DFT results

PBEsol on r²SCAN+rVV10 geometries run on perovskite-phase BaZrO3 with Ge occupying 1 of the Zr sites in 8 formula units, stress-free, space group Pm-3m, pseudocubic axes a ≤ b ≤ c (remark: not checked against measurements; its symmetry isn't settled) finished: ⟨Z*aa⟩ of Ge = 4.88 e, mean Born effective charge Z*bb of Ge = 4.88 e, average c-axis Born charge of germanium = 4.88 e, ⟨Z*aa⟩ of O = -2.89 e, mean Born effective charge Z*bb of O = -2.89 e, average c-axis Born charge of oxygen = -2.89 e